Calculated properties

Compound; Space group; Case; Functional; Remark; Result
a-SiO2 with an OH site density of 4.1 sites/nm²; -; "reaction O-H* + Mo(cht)(CO)3 → O-Mo(CO)3(cht·H)* (Mo(cht)(CO)3 = tricarbonyl(cycloheptatriene)molybdenum) at a full inhibitor layer of acetic acid (bound by AcOH + OH* → C2H3O2* + H2O; 3.4 per nm²), slab cell with a surface area of 1.45 nm²"; optB88-vdW//r2SCAN+rVV10; "not checked against measurements; one patch of a glass that a learned potential made; the slab has a lower form"; "ETS − E(separated reactants) 0.92 eV; barrier height measured from the adsorbed state 1.87 eV; change in transition-state energy due to the inhibitor (inhibited − uninhibited, most favorable site on each) 1.18 eV; ΔE_rxn (separated reactants → adsorbed products) 0.56 eV"
one Fe atom on free-standing graphene with a divacancy whose 4 rim atoms each carry one H; -; -; r2SCAN+rVV10; not checked against measurements; "activation energy for penetration of the sheet from the site where it lands 0.67 eV; penetration barrier through the sheet from the most stable site 0.73 eV"
a-Al2O3 with an OH site density of 7.2 sites/nm²; -; full inhibitor layer of hexafluoroacetylacetone (enol) (bound by Hhfac + OH* → C5HO2F6* + H2O), 2.7 molecules per nm² in a 1.11 nm² surface cell; r2SCAN+rVV10; "one patch of a glass that a learned potential made; the slab has a lower form"; "average O-Al bond length to the surface 1.84 Å; average total Bader charge of the largest chemisorbed fragment of a molecule -0.90 e; change in the cell's dipole moment from the uninhibited surface (positive if its positive end points outward) -0.45 e Å"
bare anatase TiO2(101); -; etch step PF3(g) → F (on 1 Ti) + PF2 (on 1 O and 1 Ti) (PF3 breaking its P-F bond), 1.16 nm² cell; r2SCAN+rVV10; charges from the smooth valence density; "Σq_Bader (gas-derived atoms, TS) -0.03 e; total Bader charge of the gas-derived atoms in the adsorbed product state 0.12 e"
hydroxyl-terminated monoclinic ZrO2(-111) with 4.5 bridging OH/nm², loaded with 6.0 HF/nm²; -; removal of one surface atom as ZrF4(g), A = 1.33 nm² per surface cell; r2SCAN+rVV10; "not checked against measurements; a rebuilt layer, which a real surface needn't reach; an upper bound"; ΔE_rem (minimum over sites found, any ligands supplied by the surface) 5.98 eV
cubic diamond (carbon); -; substitutional magnesium dopant, q = -2, without phonon-carrier scattering; PBEsol (partly with r2SCAN force constants) + T-matrix and Boltzmann transport; "the same calculation in r2SCAN missed its lab check on dopants that give free carriers; from a small supercell, whose images affect the defect strongly"; "lattice thermal conductivity at 300 K for a defect concentration of 1 × 10¹⁷ cm⁻³ 2300 W/(m·K); kL (300 K, defect conc. 1e18 cm⁻³) 2160 W/(m·K); lattice thermal conductivity κl (300 K, 1e19 defects/cm³) 1540 W/(m·K); lattice thermal conductivity at 300 K for a defect concentration of 1 × 10²⁰ cm⁻³ 661 W/(m·K); lattice thermal conductivity at 300 K for a defect concentration of 1 × 10²¹ cm⁻³ 236 W/(m·K)"
BaZrO3 crystallized in a perovskite lattice; -; (001) film at +1% biaxial strain, space group Fmmm, pseudocubic axes a ≤ b; PBEsol on r2SCAN+rVV10 geometries; "not checked against measurements; its symmetry isn't settled"; "⟨Z*aa⟩ of Ba 2.75 e; average Born effective charge of Ba along the b axis 2.73 e; avg. Ba Born effective charge (BEC, cc component) 2.73 e; ⟨Z*aa⟩ of Zr 6.06 e; average Born effective charge of Zr along the b axis 6.04 e; avg. Zr Born effective charge (BEC, cc component) 6.22 e"
RuTi; Pm-3m; W impurity, chemical-potential range limited by precipitation of the pure elements or by vacancies forming spontaneously, without other compounds as competing phases; PBEsol on r2SCAN geometries; "the same calculation in r2SCAN missed its lab check; this route is in doubt"; "equilibrium Ea for Ru-vacancy-assisted diffusion from the ground-state site, Ru-rich 8.05 eV; equilibrium Ea for Ru-vacancy-assisted diffusion from the ground-state site, Ti-rich 5.49 eV"
wurtzite gallium nitride; P63mc; substitutional aluminum impurity at the gallium site; DD-RSH-CAM; -; stable dopant charge state q (the only one) 0.00 e
amorphous Si-O-C network in which 9% of the atoms are C and none are H (model stoichiometry Si42C10O64); -; reaction Si-C + HF → Si-F + H-C of one molecule with one Si-C bond, minimum from a search over such bonds; rev-vdW-DF2 on r2SCAN+rVV10 geometries; "the same calculation in r2SCAN+rVV10 missed its lab check on reaction energies; the glass is a bond-switching model"; overall reaction energy from the free gas molecule and guest-free glass to the product (negative if downhill) -2.15 eV
freestanding (001)-oriented Hf0.5Zr0.5O2 thin film 8 cation layers thick, cut from the ferroelectric orthorhombic Pca2_1 phase; -; polarization along c, alternating Hf and Zr planes, 1 F⁻ adsorbed on the positive surface and as many O replaced by F on the negative surface per 26 Å² cell; r2SCAN+rVV10; not checked against measurements; "cation sublattice layer spacing L1–L2 (L1 at the positive face of the polarization P) 2.393 Å; cation sublattice layer spacing L2–L3 (L1 at the positive face of the polarization P) 2.511 Å; cation sublattice layer spacing L3–L4 (L1 at the positive face of the polarization P) 2.517 Å; cation sublattice layer spacing L4–L5 (L1 at the positive face of the polarization P) 2.527 Å; cation sublattice layer spacing L5–L6 (L1 at the positive face of the polarization P) 2.524 Å; cation sublattice layer spacing L6–L7 (L1 at the positive face of the polarization P) 2.543 Å"
Ga2O3 (bulk); C2/m; etch reaction 1/2 Ga2O3(s) + 3 HCl(g) + 2 PMe3(g) → GaCl3(PMe3)2(g) + 1.5 H2O(g); HSE06-D3(BJ)//r2SCAN+rVV10; only r2SCAN+rVV10 has a lab check's verdict; total reaction energy per atom removed -2.56 eV
bare W(110) surface; -; "reaction HfCl4 → HfCl3* + Cl* at a full inhibitor layer of butanoic acid (bound by nPrCOOH → C4H7O* + O* + ½ H2; 4.0 per nm²), slab cell with a surface area of 1.48 nm²"; rev-vdW-DF2//r2SCAN+rVV10; "not checked against measurements; a lower path may exist; from a constrained structure, not a true saddle; the inhibitors move aside, over an unknown barrier; the top may be a constrained point on the way into the layer"; "ETS − E(separated reactants) -0.46 eV; change in transition-state energy due to the inhibitor (inhibited − uninhibited, most favorable site on each) 2.16 eV"
gas-phase dissociative electron attachment e⁻ + Mo(NtBu)(NH2) → Mo(NtBu)⁻ + NH2; -; -; r2SCAN-D4//ωB97X-D3(BJ); not checked against measurements; thermodynamic threshold energy at 0 K 3.28 eV
layered hexagonal (held flat) GaN with Zn on 4.17% of the cation sites and Zr on 4.17% of the cation sites; -; stress-free, one quasi-random Ga44Zn2Zr2N48 cell; r2SCAN+rVV10; -; "effective coordination number (ECN) of Ga 3.5; mean Ga bond length 1.941 Å; effective coordination number (ECN) of Zn 3.4; mean Zn bond length 2.003 Å; effective coordination number (ECN) of Zr 4.3; mean Zr bond length 2.086 Å"
the aqueous cleavage of the Si-H bond of Si(GeH3)3-H (a cluster model of SiGe) by HF2⁻; -; 3 further explicit waters, etchant at 1 mol/L, associative path; r2SCAN-D4/SMD//B3LYP-D4; this method missed its lab check; "G(reactant complex) − G(separated reactants) at 25 °C 28.2 kJ mol⁻¹; ΔG‡(TS1) relative to separated reactants (Si–F formation + 2 H transfers, 25 °C) 65.2 kJ mol⁻¹; ΔG of the adduct intermediate with respect to the separate reactants at 25 °C 57.0 kJ mol⁻¹; Gibbs free energy of TS2 (Si–H bond cleavage with H transfer) relative to the separated reactants at 25 °C 80.1 kJ mol⁻¹; ΔG(separated reactants → product complex) at 25 °C -29.1 kJ mol⁻¹"